Computed values

With LDA, we obtain for zinc cadmium selenide (ZnCd2Se3) (I212121) (remark: doubtful: it includes the strain energy of another functional's geometry) a ΔE_mix vs. P6222 ZnSe and P6222 CdSe of 10.82 meV/atom.